BPSG dielectric containing three boron and two phosphorus atoms per 14 silicon atoms (represented by Si28B6P4O75), reaction Si-O + HF → Si-F + H-O of one molecule with one Si-O bond, attack at the Si of one SiO4 unit, 1.61 Å bond taken as typical, leaving O shared by 2 Si with a bridging angle of 137° by rev-vdW-DF2 on r2SCAN+rVV10 geometries (remark: not checked against measurements; the glass is a bond-switching model) → E(pre-reaction complex) − E(empty glass) − E(free molecule) -0.16 eV
a 4-layer stack of MoSe2 in AbA CaC AcA CaC stacking, sites lettered from the bottom, anions in capitals by optB86b-vdW (remark: not checked against measurements) → cell parameter a (kept at the isolated-layer value) 3.291 angstrom, binding energy per pair of adjacent layers 25.22 meV/Å^2, electrostatic potential difference (vacuum above minus vacuum below) 52.2 mV, out-of-plane 2D polarization (positive upward) 0.462 pC/m
an O vacancy near the interface of amorphous SiO2 on amorphous InGaZnO4, 1.2 Å into the amorphous InGaZnO4 from interface 2, at a site bonded to 3 In, Fermi level at the VBM of amorphous InGaZnO4, against O2 molecules by DFT (r2SCAN) (remark: one site in one model; not checked against measurements) → E^f (q = +1) 2.62 eV, E^f (q = 0) 3.58 eV
amorphous Ga-Zn oxide (Ga:Zn = 1:1), Ga atom (bonded to 4 O; 3.11 Å from the defect) at interstitial H (charge -1; as H on metal; nearest metals Zn at 1.6 Å, Ga at 2.6 Å, Zn at 2.6 Å, Zn at 3.0 Å and Ga at 3.1 Å) by LAK on r2SCAN geometries (remark: such values missed their lab check; a learned potential made the glass; usually not the lowest form at this charge; the sign means little, as η is near 1) → ⁷¹Ga quadrupolar coupling constant C_Q 19.4 MHz
α-Al2O3 [R-3c], C on Al's site next to Mg on Al's site, charge 0, atom: C with 3 O at 1.28 to 1.32 Å, part of the defect by r2SCAN ΔSCF (remark: such values missed their lab check; less sure, as charge may have moved towards the hole) → C 1s core-level binding energy shift relative to substitutional C on the Al site in charge state +1 -0.43 eV, final-state component of the C 1s CLS (vs. C_Al with q = +1) 0.06 eV
the reaction Ti(cyclo[CCHCHCHCHCH])(C6H6)* → Ti(C6H6)* + cyclo[CCHCHCHCHCH]* on Al-terminated γ-TiAl(110) by harmonic transition-state theory on r2SCAN+rVV10//rev-vdW-DF2 (remark: the same calculation in rev-vdW-DF2 missed its lab check on barriers; the program warned about an electronic state; the slab's lower magnetic state isn't used) → log10 of the forward rate constant in s⁻¹ at 200 °C 10.4, log10 of the forward rate constant in s⁻¹ at 300 °C 10.8, log10 of the forward rate constant in s⁻¹ at 400 °C 11.1
reaction Mo((CH3)3CN)2(N(CH3)2)2(NH3)* → Mo((CH3)3CN)2(HN(CH3)2)(N(CH3)2)(NH2)* on Mo/N-terminated β-Mo2N(001) by rev-vdW-DF2 (remark: this method missed its lab check; the program warned about an electronic state; only an estimate, as no saddle converged; further bonds break past the saddle) → activation barrier relative to the adsorbed reactant 1.14 eV
the gas-phase ligand exchange Ir(CH2CHCHCH2)Cp + AlH3 → IrH(CH2CHCHCH2) + AlH2Cp by PBE0-D3(BJ)//ωB97X-D3(BJ) (remark: not checked against measurements; one step's saddle wasn't found in DFT) → TS enthalpy at 298 K relative to separated reactants (singlet pathway, step 1 of 2) 25.0 kJ/mol
ZnGaInO4 [P2/m], O self-interstitial, cation-ordered cell, M = 1 μB at charge +1, M = 0 μB at charge 0 by DD-r2SCAN → mass-weighted displacement ΔQ between charge states +1 and 0 3.17 amu^½ Å, maximum atomic displacement between charge states +1 and 0 0.13 angstrom
phosphosilicate glass with one P to eight Si (modelled as Si32P4O74), reaction Si-O + HCl → Si-Cl + H-O of one molecule with one Si-O bond, at one 1.63 Å bond picked for a low product, with the attacked Si bonded to 4 O, and the leaving O to 2 Si at an angle of 137° to the bond by PBE0-D3(BJ) on r2SCAN+rVV10 geometries (remark: the glass is a bond-switching model) → calculated band gap at Γ of the host cell before the molecule is added 7.93 eV, calculated zone-centre energy gap of the cell at the reaction's saddle point 6.67 eV, calculated band gap Eg of the simulation cell (Γ point, product) 7.98 eV
amorphous SiO2 with a surface Si-CH3 density of 4.1 nm⁻², Si atom (in a molecule with no bond to the surface; bonded to 3 O and C) of intact adsorbed SiPh(OMe)3, adsorbed at an areal density of 0.69/nm² by PBEsol ΔSCF on r2SCAN+rVV10 geometries (remark: its lab check passed, but had no case like this; one small patch, and a learned potential made the glass) → Si 2p3/2 binding energy (referenced to the vacuum level of the adsorbate-free surface, calibrated to one measured line) 106.29 eV, ΔEB(Si 2p3/2) relative to the substrate line -1.54 eV
(Al, F) co-doped rutile TiO2 with 1 Al replacing Ti and 1 F replacing O in 8 formula units, coherent (110) epitaxy on RuO2, most stable of the configurations tested, Cm, axes in the ideal rutile setting with a ≤ b by DFT-LDA (remark: the same calculation in r2SCAN+rVV10 missed its lab check; the cell is polar, so this may be a frozen ferroelectric's response; r2SCAN+rVV10 missed a lab check of how strain shifts anatase's soft mode; undoped rutile TiO2 comes out much too soft) → soft-mode frequency ωs in the a direction 57 cm⁻¹, polar soft-mode frequency ωSM along b 57 cm⁻¹, wavenumber of the soft transverse optical phonon polarised along c 107 cm⁻¹, soft-mode share of the a-axis lattice permittivity 0.24, soft-mode fraction of the ionic dielectric constant along b 0.24, soft-mode fraction of the ionic dielectric constant along c 0.67